Q: What does AM05 give for Ca1 Co1 O8 S2 (space group C2/m, no. 12) (remark: doubtful: the gap is so narrow that the bands may be crossed or inverted)?
A: The computed band-gap energy is 0.06 eV.

Q: What does HLE17 give for KHCl2 (space group I4/mcm)?
A: The computed band-gap energy is 7.27 eV.